{"compound": "Janus SnSSe", "space_group": "P3m1", "system": "sheet, 1 layer", "method": "DFT-LDA", "effective mass of electrons [mₑ]": 0.34}
{"compound": "SnSiO4", "space_group": "C2221, orthorhombic", "method": "DFT (PBE)", "effective mass of electrons [mₑ]": 0.55}
{"compound": "Ga3AlP3Sb", "space_group": "Pmm2", "method": "DFT (PBEsol)", "remark": "doubtful", "effective mass of electrons [mₑ]": 0.20}
{"compound": "Sc2AlGaO6", "space_group": "Cm, monoclinic", "method": "SCAN", "effective mass of electrons [mₑ]": 0.56}
{"compound": "BaSrSnTiO6", "space_group": "Pmmm, orthorhombic", "method": "DFT (PBE)", "effective mass of electrons [mₑ]": 0.39}
{"compound": "Hf3ZrO8", "space_group": "P1", "method": "DFT (PBEsol)", "effective mass of electrons [mₑ]": 1.85}
{"compound": "Sr2HfZrS5O", "space_group": "Cm, monoclinic", "method": "BLYP", "effective mass of electrons [mₑ]": 0.36}
{"compound": "CuAg3O2", "space_group": "R-3m, rhombohedral", "method": "DFT (r2SCAN)", "effective mass of electrons [mₑ]": 1.45}